Relaxed structures from a DFT study of CHCCHCHCHO adsorbed on Pt(111)

They can include metastable forms and reference structures, such as a clean host or a free molecule. Learned potentials proposed many of the starting structures, and made any amorphous part.

A slab (C5H4OPt76), relaxed in rev-vdW-DF2 with the first 38 atoms held:
86
Lattice="12.1874 0 0 -6.0937 10.5546 0 0 0 22.5" pbc="T T F"
Pt 0 0 6
Pt 4.811 0.555 6
Pt 9.622 1.111 6
Pt 2.245 1.667 6
Pt 7.056 2.222 6
Pt -0.321 2.777 6
Pt 4.49 3.333 6
Pt 9.301 3.889 6
Pt 1.924 4.444 6
Pt 6.735 5 6
Pt -0.641 5.555 6
Pt 4.169 6.111 6
Pt -3.207 6.666 6
Pt 1.604 7.222 6
Pt 6.414 7.777 6
Pt -0.962 8.333 6
Pt 3.849 8.888 6
Pt -3.528 9.444 6
Pt 1.283 9.999 6
Pt 3.207 0.37 8.283
Pt 8.018 0.926 8.283
Pt 0.641 1.481 8.283
Pt 5.452 2.037 8.283
Pt 10.263 2.592 8.283
Pt 2.886 3.148 8.283
Pt 7.697 3.703 8.283
Pt 0.321 4.259 8.283
Pt 5.132 4.814 8.283
Pt -2.245 5.37 8.283
Pt 2.566 5.925 8.283
Pt 7.377 6.481 8.283
Pt 0 7.036 8.283
Pt 4.811 7.592 8.283
Pt -2.566 8.147 8.283
Pt 2.245 8.703 8.283
Pt -5.132 9.258 8.283
Pt -0.321 9.814 8.283
Pt 4.49 10.369 8.283
Pt 11.247 1.289 10.536
Pt 8.664 2.411 10.525
Pt 1.305 2.969 10.522
Pt 6.101 3.545 10.534
Pt -1.265 4.068 10.52
Pt 3.537 4.653 10.529
Pt 8.347 5.203 10.523
Pt 5.788 6.338 10.538
Pt -1.592 6.841 10.528
Pt 1.643 0.172 10.581
Pt 6.417 0.745 10.557
Pt 3.878 1.866 10.558
Pt 0.99 5.77 10.583
Pt 3.197 7.432 10.58
Pt -4.138 8.01 10.582
Pt 0.644 8.519 10.56
Pt 5.436 9.09 10.577
Pt -1.908 9.64 10.574
Pt 2.869 10.189 10.594
Pt 9.662 1.167 12.823
Pt 2.242 1.746 12.831
Pt 7.091 2.303 12.821
Pt -0.288 2.784 12.829
Pt 4.509 3.442 12.841
Pt 9.32 3.893 12.819
Pt 1.951 4.47 12.847
Pt 6.757 5.049 12.831
Pt -0.63 5.476 12.83
Pt 4.222 6.144 12.81
Pt -3.222 6.622 12.836
Pt 6.499 7.831 12.848
Pt -1.007 8.149 12.792
Pt 0.078 0.042 12.852
Pt 4.815 0.746 12.892
Pt 3.946 8.953 12.903
Pt 1.305 10.072 12.894
Pt 1.629 7.25 12.973
Pt -3.402 9.479 13.09
C -0.724 9.399 14.297
C -1.943 10.108 14.452
C 0.64 9.404 14.815
C 1.249 8.039 14.958
O 3.563 8.744 15.022
C 2.657 7.862 15.219
H 0.601 7.28 15.418
H -2.309 10.538 15.392
H 0.927 10.156 15.566
H 2.961 6.906 15.69

A slab (C5H4OPt76), relaxed in rev-vdW-DF2 with the first 38 atoms held:
86
Lattice="12.1874 0 0 -6.0937 10.5546 0 0 0 22.5" pbc="T T F"
Pt 0 0 6
Pt 4.811 0.555 6
Pt 9.622 1.111 6
Pt 2.245 1.667 6
Pt 7.056 2.222 6
Pt -0.321 2.777 6
Pt 4.49 3.333 6
Pt 9.301 3.889 6
Pt 1.924 4.444 6
Pt 6.735 5 6
Pt -0.641 5.555 6
Pt 4.169 6.111 6
Pt -3.207 6.666 6
Pt 1.604 7.222 6
Pt 6.414 7.777 6
Pt -0.962 8.333 6
Pt 3.849 8.888 6
Pt -3.528 9.444 6
Pt 1.283 9.999 6
Pt 3.207 0.37 8.283
Pt 8.018 0.926 8.283
Pt 0.641 1.481 8.283
Pt 5.452 2.037 8.283
Pt 10.263 2.592 8.283
Pt 2.886 3.148 8.283
Pt 7.697 3.703 8.283
Pt 0.321 4.259 8.283
Pt 5.132 4.814 8.283
Pt -2.245 5.37 8.283
Pt 2.566 5.925 8.283
Pt 7.377 6.481 8.283
Pt 0 7.036 8.283
Pt 4.811 7.592 8.283
Pt -2.566 8.147 8.283
Pt 2.245 8.703 8.283
Pt -5.132 9.258 8.283
Pt -0.321 9.814 8.283
Pt 4.49 10.369 8.283
Pt 1.593 0.182 10.523
Pt 11.217 1.286 10.524
Pt 3.528 4.623 10.539
Pt 0.943 5.717 10.546
Pt -1.625 6.842 10.53
Pt 3.214 7.371 10.547
Pt -4.188 7.945 10.534
Pt 0.625 8.518 10.519
Pt 5.441 9.052 10.531
Pt -1.932 9.632 10.529
Pt 2.873 10.158 10.527
Pt 6.43 0.772 10.619
Pt 3.852 1.859 10.559
Pt 8.645 2.403 10.577
Pt 1.283 2.987 10.577
Pt 6.099 3.499 10.566
Pt -1.328 4.061 10.565
Pt 8.309 5.162 10.592
Pt 5.773 6.255 10.6
Pt 4.752 0.481 12.839
Pt 9.637 1.019 12.802
Pt 2.212 1.601 12.826
Pt -0.316 2.711 12.83
Pt 4.419 3.284 12.845
Pt -0.676 5.56 12.826
Pt -3.23 6.679 12.824
Pt 1.552 7.221 12.792
Pt 6.379 7.81 12.845
Pt -0.993 8.31 12.832
Pt 3.82 8.859 12.841
Pt -3.566 9.418 12.828
Pt 1.26 9.928 12.845
Pt 6.074 10.526 12.834
Pt 9.407 3.848 12.923
Pt 1.852 4.41 12.907
Pt 6.627 5.079 12.929
Pt 4.06 6.125 12.945
Pt 6.994 2.089 13.015
C 7.062 3.619 14.422
C 8.364 3.163 14.472
C 4.61 4.034 14.801
C 6.039 4.439 14.942
O 2.346 4.87 14.889
C 3.638 5.172 14.893
H 8.81 2.628 15.315
H 4.31 3.158 15.403
H 3.906 6.02 15.559
H 6.304 5.203 15.685

A slab (C5H4OPt76), relaxed in rev-vdW-DF2 with the first 38 atoms held:
86
Lattice="12.1874 0 0 -6.0937 10.5546 0 0 0 22.5" pbc="T T F"
Pt 0 0 6
Pt 4.811 0.555 6
Pt 9.622 1.111 6
Pt 2.245 1.667 6
Pt 7.056 2.222 6
Pt -0.321 2.777 6
Pt 4.49 3.333 6
Pt 9.301 3.889 6
Pt 1.924 4.444 6
Pt 6.735 5 6
Pt -0.641 5.555 6
Pt 4.169 6.111 6
Pt -3.207 6.666 6
Pt 1.604 7.222 6
Pt 6.414 7.777 6
Pt -0.962 8.333 6
Pt 3.849 8.888 6
Pt -3.528 9.444 6
Pt 1.283 9.999 6
Pt 3.207 0.37 8.283
Pt 8.018 0.926 8.283
Pt 0.641 1.481 8.283
Pt 5.452 2.037 8.283
Pt 10.263 2.592 8.283
Pt 2.886 3.148 8.283
Pt 7.697 3.703 8.283
Pt 0.321 4.259 8.283
Pt 5.132 4.814 8.283
Pt -2.245 5.37 8.283
Pt 2.566 5.925 8.283
Pt 7.377 6.481 8.283
Pt 0 7.036 8.283
Pt 4.811 7.592 8.283
Pt -2.566 8.147 8.283
Pt 2.245 8.703 8.283
Pt -5.132 9.258 8.283
Pt -0.321 9.814 8.283
Pt 4.49 10.369 8.283
Pt 6.408 0.735 10.523
Pt 11.233 1.282 10.529
Pt 3.832 1.84 10.518
Pt 8.66 2.408 10.528
Pt 1.272 2.949 10.533
Pt 6.098 3.529 10.545
Pt -1.291 4.072 10.534
Pt 3.51 4.629 10.526
Pt 0.937 5.742 10.533
Pt 3.188 7.409 10.526
Pt 2.884 10.178 10.518
Pt 1.621 0.141 10.614
Pt 8.338 5.209 10.611
Pt 5.775 6.292 10.555
Pt -1.641 6.854 10.597
Pt -4.178 7.965 10.586
Pt 0.606 8.506 10.557
Pt 5.457 9.051 10.567
Pt -1.938 9.608 10.569
Pt 4.825 0.627 12.795
Pt 9.613 1.103 12.831
Pt 2.202 1.732 12.845
Pt 7.065 2.182 12.823
Pt -0.344 2.781 12.843
Pt 4.416 3.327 12.807
Pt 9.302 3.833 12.837
Pt 1.878 4.46 12.832
Pt -0.656 5.533 12.829
Pt 4.098 6.099 12.806
Pt 1.603 7.216 12.838
Pt 3.812 8.905 12.833
Pt 1.32 10.019 12.827
Pt 12.13 0.043 12.85
Pt 6.656 4.872 12.881
Pt 6.304 7.78 12.899
Pt -0.833 8.385 12.904
Pt -3.308 6.577 12.951
Pt -3.593 9.564 12.992
C -3.145 8.107 14.405
C -1.979 8.837 14.457
C -4.007 7.144 14.966
C 6.715 7.407 14.952
O 6.25 5.07 15.083
C 5.878 6.257 15.279
H -1.665 9.459 15.3
H 6.412 8.344 15.443
H -3.611 6.422 15.691
H 4.892 6.436 15.757

A slab (C5H4OPt76), relaxed in rev-vdW-DF2 with the first 38 atoms held:
86
Lattice="12.1874 0 0 -6.0937 10.5546 0 0 0 22.5" pbc="T T F"
Pt 0 0 6
Pt 4.811 0.555 6
Pt 9.622 1.111 6
Pt 2.245 1.667 6
Pt 7.056 2.222 6
Pt -0.321 2.777 6
Pt 4.49 3.333 6
Pt 9.301 3.889 6
Pt 1.924 4.444 6
Pt 6.735 5 6
Pt -0.641 5.555 6
Pt 4.169 6.111 6
Pt -3.207 6.666 6
Pt 1.604 7.222 6
Pt 6.414 7.777 6
Pt -0.962 8.333 6
Pt 3.849 8.888 6
Pt -3.528 9.444 6
Pt 1.283 9.999 6
Pt 3.207 0.37 8.283
Pt 8.018 0.926 8.283
Pt 0.641 1.481 8.283
Pt 5.452 2.037 8.283
Pt 10.263 2.592 8.283
Pt 2.886 3.148 8.283
Pt 7.697 3.703 8.283
Pt 0.321 4.259 8.283
Pt 5.132 4.814 8.283
Pt -2.245 5.37 8.283
Pt 2.566 5.925 8.283
Pt 7.377 6.481 8.283
Pt 0 7.036 8.283
Pt 4.811 7.592 8.283
Pt -2.566 8.147 8.283
Pt 2.245 8.703 8.283
Pt -5.132 9.258 8.283
Pt -0.321 9.814 8.283
Pt 4.49 10.369 8.283
Pt 1.628 0.184 10.536
Pt 1.325 2.947 10.52
Pt 6.121 3.503 10.55
Pt -1.26 4.074 10.52
Pt 3.556 4.615 10.525
Pt 8.354 5.193 10.521
Pt 0.988 5.741 10.527
Pt 5.785 6.302 10.526
Pt 3.224 7.414 10.525
Pt -4.147 7.971 10.536
Pt 5.463 9.078 10.535
Pt 6.434 0.735 10.597
Pt 11.225 1.283 10.551
Pt 3.896 1.815 10.592
Pt 8.676 2.394 10.55
Pt -1.571 6.878 10.558
Pt 0.66 8.549 10.599
Pt -1.89 9.636 10.57
Pt 2.868 10.188 10.646
Pt -0.23 2.795 12.805
Pt 4.51 3.395 12.843
Pt 9.371 3.93 12.796
Pt 1.978 4.442 12.832
Pt 6.756 5.05 12.819
Pt -0.578 5.513 12.819
Pt 4.215 6.119 12.832
Pt -3.206 6.65 12.829
Pt 1.684 7.18 12.8
Pt 6.47 7.781 12.836
Pt 3.961 8.853 12.847
Pt -3.501 9.455 12.83
Pt -6.008 10.547 12.841
Pt 9.79 1.133 12.901
Pt 2.277 1.688 12.854
Pt 7.114 2.334 12.867
Pt -1.01 8.193 12.903
Pt 4.807 0.65 12.964
Pt 1.463 10.029 13.057
C -0.158 10.411 14.438
C -0.176 8.998 14.459
C 7.276 1.962 14.949
C 7.091 0.5 15
O 9.641 1.685 15.122
C 8.628 2.414 15.28
H 0.238 8.41 15.289
H 6.462 2.558 15.388
H 8.757 3.423 15.725
H 1.613 10.493 15.716

A slab (C5H4OPt76), relaxed in rev-vdW-DF2 with the first 38 atoms held:
86
Lattice="12.1874 0 0 -6.0937 10.5546 0 0 0 22.5" pbc="T T F"
Pt 0 0 6
Pt 4.811 0.555 6
Pt 9.622 1.111 6
Pt 2.245 1.667 6
Pt 7.056 2.222 6
Pt -0.321 2.777 6
Pt 4.49 3.333 6
Pt 9.301 3.889 6
Pt 1.924 4.444 6
Pt 6.735 5 6
Pt -0.641 5.555 6
Pt 4.169 6.111 6
Pt -3.207 6.666 6
Pt 1.604 7.222 6
Pt 6.414 7.777 6
Pt -0.962 8.333 6
Pt 3.849 8.888 6
Pt -3.528 9.444 6
Pt 1.283 9.999 6
Pt 3.207 0.37 8.283
Pt 8.018 0.926 8.283
Pt 0.641 1.481 8.283
Pt 5.452 2.037 8.283
Pt 10.263 2.592 8.283
Pt 2.886 3.148 8.283
Pt 7.697 3.703 8.283
Pt 0.321 4.259 8.283
Pt 5.132 4.814 8.283
Pt -2.245 5.37 8.283
Pt 2.566 5.925 8.283
Pt 7.377 6.481 8.283
Pt 0 7.036 8.283
Pt 4.811 7.592 8.283
Pt -2.566 8.147 8.283
Pt 2.245 8.703 8.283
Pt -5.132 9.258 8.283
Pt -0.321 9.814 8.283
Pt 4.49 10.369 8.283
Pt 1.602 0.19 10.528
Pt 11.229 1.314 10.533
Pt 8.684 2.418 10.541
Pt 1.309 2.955 10.537
Pt 6.107 3.503 10.536
Pt 3.546 4.604 10.533
Pt 8.348 5.174 10.533
Pt 5.775 6.289 10.53
Pt -1.598 6.826 10.527
Pt -4.167 7.958 10.535
Pt 5.44 9.074 10.523
Pt -1.926 9.632 10.538
Pt 6.423 0.721 10.573
Pt 3.889 1.81 10.604
Pt -1.239 4.116 10.601
Pt 0.972 5.739 10.583
Pt 3.191 7.389 10.581
Pt 0.648 8.504 10.572
Pt 2.86 10.187 10.582
Pt 0.009 0.013 12.827
Pt 9.669 1.134 12.836
Pt 7.106 2.246 12.814
Pt -0.279 2.794 12.839
Pt 9.36 3.909 12.847
Pt 1.997 4.383 12.828
Pt 6.771 4.989 12.832
Pt 4.249 6.07 12.838
Pt -3.251 6.639 12.827
Pt 6.42 7.777 12.828
Pt -1.128 8.332 12.75
Pt 3.913 8.893 12.83
Pt -3.594 9.466 12.823
Pt 2.269 1.655 12.851
Pt 4.541 3.319 12.852
Pt 1.77 7.181 12.934
Pt 1.352 10.002 12.942
Pt 4.858 0.546 13.02
Pt -0.585 5.611 13.068
C 0.036 8.195 14.338
C 0.372 6.83 14.459
C 0.478 9.493 14.838
C -0.583 10.546 14.981
H 5.902 0.926 15.41
H 0.662 6.336 15.395
H 1.281 9.494 15.591
C -1.839 10.119 15.679
H 3.563 0.4 15.943
O -2.094 8.965 15.98
